Computed values

Q: What does DFT (r2SCAN) give for TiWCr [No. 107]?
A: The avg. spin mag. moment per Cr (own + induced) is 0.21 μ_B.

Task: estimate the r2SCAN with spin–orbit coupling result for Mn2Ni9Zn [No. 123].
Answer: manganese orbital moment m_orb for S ∥ c 0.013 μ_B and Mn orbital magnetic moment (spin quantization axis along a) 0.013 μ_B

Q: What does DFT (r2SCAN) give for La8Rh5Au [No. 82]?
A: The main component Vzz of the EFG tensor at Au is -26.4 ×10²¹ V/m², the EFG asymmetry (Au) is 0.00, the unsigned quadrupole coupling constant (QCC) of Au is 350 MHz and the max. NQR freq. (Au) is 175 MHz.

Task: estimate the r2SCAN shifted to the HSE06 gap result for Rb3Ag2CaF9 [No. 164].
Answer: refractive index at 589 nm 0.85

Task: estimate the r2SCAN shifted to the HSE06 gap result for La3AsO3 [C2/m].
Answer: coefficient of direct absorption for 589 nm light 7.0 per μm

Q: What does DFT (r2SCAN) give for Y2ZrO5 [No. 62]?
A: The hole polaron effective mass is 2.7 mₑ.

Task: estimate the r2SCAN+rVV10 with HSE06 band edges result for BiBrTe on BiOBr.
Answer: conduction band offset of BiBrTe with respect to BiOBr 0.301 eV

Task: estimate the r2SCAN+rVV10 with HSE06 band edges result for an α-Ge3N4(10-10)/tetragonal Bi2O2Se(103) heterostructure (remark: this method missed its lab check).
Answer: conduction band offset of Ge3N4 with respect to Bi2O2Se 2.71 eV

Q: What does r2SCAN with spin–orbit coupling give for Fe2Ni3Pd2 [No. 12]?
A: The m_orb(Fe) for M ∥ b is 0.055 μ_B, the m_orb(Pd) for M ∥ b is 0.029 μ_B, the μ_orb of Fe (spins ∥ [403]) is 0.055 μ_B and the μ_orb of Pd (spins ∥ [403]) is 0.030 μ_B.

Task: estimate the r2SCAN+rVV10 result for CsAg2AuS2 [C2/m].
Answer: main component Vzz of the EFG tensor at Au -49.5 ×10²¹ V/m², EFG asymmetry (Au) 0.08, unsigned quadrupole coupling constant (QCC) of Au 655 MHz and max. NQR freq. (Au) 328 MHz

Task: estimate the hybrid DFT (HSE06) result for the Sn 3d5/2 photoelectron line of ordered Sn0.125Ge0.875 [No. 215].
Answer: electron binding energy with the Fermi level taken as zero 482.49 eV

Q: What does HSE06 with a spin-orbit shift give for the PbBi2Te4/Bi2Te2S vdW heterojunction?
A: The calculated Eg(Bi2Te2S) is 0.576 eV and the calculated Eg(PbBi2Te4) is 0.449 eV.